Calculated properties

a C vacancy near the interface of SiO2 on 4H-SiC(1-100), 0.2 Å into the 4H-SiC from interface 1, at a site bonded to 1 O + 3 Si / HSE06 (remark: one site in one model; the defect moves or rebonds away from this site; its rebonding leaves an atom further out short of a bond) / net spin moment (charge state -1): 1 μB / shortest distance across the vacancy, O-Si (charge state -1): 1.69 Å / largest Hirshfeld spin of one atom, on Si (charge state -1): 0.28 μB
B_Si–H complex near the SiO₂/Si(001) interface (model 3), distance from interface 1 into the Si: 3.5 Å / HSE06 (remark: one site in one model) / net spin moment (charge state -1): 1 μB / largest Hirshfeld spin of one atom, on Si (charge state -1): 0.47 μB
As_Ga near the interface of pseudomorphic In₀.₅Ga₀.₅As on InP(001), interface 1, 2.3 Å into In₀.₅Ga₀.₅As, 4×As coordination / HSE06 (remark: one site in one model) / net spin moment (charge state 0): 0.00 μB / length of the As atom's shortest bond, to As (charge state 0): 2.562 Å / intrinsic atomic orbital (IAO) charge of the As atom (charge state 0): 0.22 e
O vacancy near the interface of amorphous Al₂O₃ on the (001) surface of bixbyite In₂O₃, at a depth of 3.0 Å in amorphous Al₂O₃ from interface 1, 3-fold coordinated by Al / HSE06 (remark: one site in one model) / net spin moment (charge state +1): 1 μB / shortest distance across the vacancy, Al-Al (charge state +1): 2.99 Å / largest Hirshfeld spin of one atom, on Al (charge state +1): 0.30 μB
O vacancy with added H near the amorphous HfO₂/amorphous SiO₂ interface, within non-crystalline HfO₂, 2.0 Å from interface no. 1 / HSE06 (remark: one site in one model) / net spin moment (charge state -1): 0.00 μB / length of the H atom's shortest bond, to Hf (charge state -1): 1.815 Å / intrinsic atomic orbital (IAO) charge of the H atom (charge state -1): -0.21 e
C_O with added F near the a-SiO₂/a-InGaZnO₄ interface, within non-crystalline InGaZnO₄, 1.7 Å from interface no. 1 / HSE06 (remark: one site in one model; the passivant doesn't stay bonded at the defect) / net spin moment (charge state +3): 0.00 μB
N_O near the a-Al₂O₃/a-InGaZnO₄ interface, at a depth of 5.2 Å in amorphous Al₂O₃ from interface 2, 3-fold coordinated by Al / HSE06 (remark: one site in one model) / net spin moment (charge state +2): 1 μB / length of the N atom's shortest bond, to O (charge state +2): 1.361 Å / intrinsic atomic orbital (IAO) charge of the N atom (charge state +2): -0.34 e / largest Hirshfeld spin of one atom, on N (charge state +2): 0.61 μB
Si dangling bond (backed by two O and one Si) with added S near the interface of SiO2 on Si0.75Ge0.25(110) strained to Si, within non-crystalline SiO₂, 1.4 Å from interface no. 1 / HSE06 (remark: one site in one model; the passivant also bonds to other atoms) / net spin moment (charge state -1): 0.00 μB / length of the S atom's shortest bond, to Si (charge state -1): 2.071 Å / intrinsic atomic orbital (IAO) charge of the S atom (charge state -1): -0.49 e